1. Sn<sub>4</sub>N<sub>4</sub>At<sub>3</sub>Br [Fmm2, orthorhombic]: rVV10 lowest zone-center optical phonon frequency (negative if imaginary) 29.80 1/cm
2. Ti3Pt [Pm-3n], +1% biaxial strain in the (111) plane: HSE06 lowest zone-center optical phonon frequency (negative if imaginary) 116.0 1/cm
3. Ga2Al3P3Sb2 [R3m]: r2SCAN lowest zone-center optical phonon frequency (negative if imaginary) 41.37 1/cm
4. AgCu<sub>5</sub> [P4/mmm, tetragonal], under uniaxial strain of +1.5% in the [110] direction, other dimensions fixed: r2SCAN lowest zone-center optical phonon frequency (negative if imaginary) 75.86 1/cm
5. SrHgCu2As2 [P-3m1]: r2SCAN lowest zone-center optical phonon frequency (negative if imaginary) 49.77 1/cm
6. Ni2CuGa [P4/mmm]: PBEsol lowest zone-center optical phonon frequency (negative if imaginary) 160.0 1/cm
7. NiB<sub>4</sub> [R-3m, rhombohedral], biaxially strained by -1% in the (0001) plane: r2SCAN lowest zone-center optical phonon frequency (negative if imaginary) 290.5 1/cm
8. NiAs-type scandium monotelluride [P6<sub>3</sub>/mmc, hexagonal]: HSE06 lowest zone-center optical phonon frequency (negative if imaginary) 121.7 1/cm
9. NaLaTe2 [R-3m]: PET-OMat-S (machine-learned potential) lowest zone-center optical phonon frequency (negative if imaginary) 84.19 1/cm, average lattice thermal conductivity at 300 K 1.455 W/(m K), κ<sub>ph</sub>(300 K) perpendicular to the c axis 1.809 W/(m K), κ<sub>L</sub>,c(300 K) 0.748 W/(m K), κ<sub>l</sub>,avg (300 K, no isotope scattering) 1.467 W/(m K)
10. Ti<sub>3</sub>ReNi<sub>2</sub> [P4/mmm, tetragonal], under uniaxial strain of +3% in the [100] direction, other dimensions fixed: r2SCAN lowest zone-center optical phonon frequency (negative if imaginary) 94.16 1/cm
11. B<sub>2</sub>NP [P-4m2, tetragonal], biaxially strained by +1.5% in the (110) plane: GFN1-xTB (tight binding) lowest zone-center optical phonon frequency (negative if imaginary) 231.6 1/cm
12. HfZrMoIr [P4mm, tetragonal]: MACE-MPA-0 (machine-learned potential) lowest zone-center optical phonon frequency (negative if imaginary) 84.98 1/cm
13. Zr<sub>2</sub>NbCo<sub>2</sub> [Immm, orthorhombic], biaxially strained by +2.4% in the (001) plane: r2SCAN lowest zone-center optical phonon frequency (negative if imaginary) 127.8 1/cm
14. LaMnFeSi<sub>2</sub> [I-4m2, tetragonal]: HSE06 lowest zone-center optical phonon frequency (negative if imaginary) 144.6 1/cm
15. RaCd2As2 [P-3m1]: HISS lowest zone-center optical phonon frequency (negative if imaginary) 58.92 1/cm
16. MgHg<sub>2</sub>Te<sub>3</sub> [Imm2, orthorhombic], at p = 2 GPa: PBEsol lowest zone-center optical phonon frequency (negative if imaginary) 19.12 1/cm